Simulation summary

Task: estimate the HSE06+rVV10 on r2SCAN+rVV10 geometries result for a single Cr adatom on suspended graphene containing a triple vacancy (remark: the same calculation in r2SCAN+rVV10 missed its lab check).
Answer: binding strength at the deepest site, measured from the isolated atom (positive if bound) 5.36 eV and energy relative to an adatom on the pristine sheet at its deepest site -5.11 eV

Task: estimate the r2SCAN-D4//ωB97X-D3(BJ) result for bond scission in a free PtO(OH)2 molecule to form PtO(OH) and OH (remark: not checked against measurements).
Answer: bond dissociation energy at 0 K 2.32 eV

Task: estimate the r2SCAN+rVV10 result for tetragonal HfO2:Y,Nb (P42/nmc, 6.25% Y and 6.25% Nb relative to all cations) (fully relaxed, single Hf28Y2Nb2O64 SQS) (remark: the tetragonal cell is distorted, and is tetragonal only on average).
Answer: theoretical density 9.942 g/cm^3

Q: What does DFT-PBEsol give for a 3-atom molybdenum cluster supported on monolayer SnS2 in the 1T phase (lowest-energy structure found, unreacted with the surface) (remark: the same calculation in r2SCAN+rVV10 missed its lab check; a much lower form may have been missed; rests on an intact structure that is metastable against reacting with the surface; the flat form isn't level)?
A: The Eb/n relative to isolated adatoms (positive = attractive) is -0.20 eV, the formation energy per atom with respect to bulk metal is 2.31 eV and the Eb/n relative to isolated gas-phase atoms (positive = bound) is 4.81 eV.

Task: estimate the hybrid DFT (HSE06) result for wurtzite-phase ZnO in which sulfur occupies 4.17% of the anion positions (Zn48O46S2 cell at its equilibrium lattice parameters) (remark: not checked against measurements).
Answer: kt^2 6.8 %

Q: What does DFT-PBEsol give for Al on Ti's site in a stack of monoclinic HfO2(010) between TiN(001) electrodes with 3.7 more O per nm² (in the electrode's outer plane at interface 1, at a site bonded to 5 N + 1 O, 9.4×10¹³ per cm²) (remark: one site in one model; only its sign was checked against measurements)?
A: The ΔSBH for electrons (positive = increase in effective work function) is 0.00 eV.

Task: estimate the r2SCAN+rVV10 result for polar orthorhombic ZrO2 with both Sn substitution (6.25% of cation sites) and uncompensated O-site vacancies (1.56% of O sites) (mechanically free, single Zr30Sn2O63 SQS, monodomain, long axis as 1, polarization as 3, sign of P taken from the fluorite reference) (remark: not checked against measurements).
Answer: piezoelectric tensor element e33 -1.67 C/m², piezoelectric tensor element e31 -2.07 C/m², piezoelectric tensor element e32 -2.14 C/m², piezoelectric tensor element e15 -0.34 C/m² and piezoelectric tensor element e24 0.67 C/m²

Task: estimate the PW6B95-D3(BJ)//ωB97X-D3(BJ) result for the initial complex of PtF6 with Al(CH3)3 on the gas-phase ligand-exchange pathway to Pt(CH3)F5 + Al(CH3)2F (triplet state) (remark: not checked against measurements; strong spin-orbit coupling is left out).
Answer: enthalpy change from the free reactants at 298 K -446.4 kJ/mol